[RPBE//rev-vdW-DF2] *Ru(C2H5) → *Ru(CH3CH) + *H over Ru(10-15) (remark: this method puts whole depositions too far uphill): Δ_rE for separately adsorbed species = -0.33 eV